{"compound": "KNaBa2(BO3)2", "space_group": "C2/m, monoclinic", "method": "r2SCAN shifted to the HSE06 gap", "refractive index at 31° from [001] at a wavelength of 589 nm": 1.69, "refractive index along the b axis at 589 nm": 1.73, "n(589 nm) at 21° from the a axis": 1.73}